TiWN3 in C2/m, no spin by r2SCAN → theoretical density 8.22 g/cc, cohesive energy of the solid 6.40 eV per atom
orthorhombic Co1 Cu1 Ga1 Pd5 S2 in C222 by PBEsol → theoretical density 9.42 g/cc, signed distance to the hull of all other phases (positive above) 156 meV/atom, Fermi-level density of states 0.55 per eV per atom